{"formula": "thermal ALD of Ni2Al3 on Al-terminated Ni2Al3(10-11) from NiCp(NO), then Al(CH3)2Cl, then H2", "case": "doses: 10 Pa for 2 s then 100 Pa for 10 s then 100 Pa for 10 s, with 5 s purges", "xc": "a mean-field microkinetic model on RPBE//rev-vdW-DF2 (worse than guessing on published processes)", "remark": "this model missed its lab check; growth from the precursor alone may be false; the model has no sink for the precursor's carbon, so any that stays limits growth; saturation is unsure, as dense layers rebuild the surface; no growth of Ni2Al3, with solid AlN favoured; that may be false, as this functional puts deposition too far uphill", "net areal density of Al atoms added per cycle at 100 °C [atoms/nm²]": 0.00, "net areal density of Ni atoms added per cycle at 100 °C [atoms/nm²]": 0.00, "net areal density of Al atoms added per cycle at 200 °C [atoms/nm²]": 0.00, "net areal density of Ni atoms added per cycle at 200 °C [atoms/nm²]": 0.00}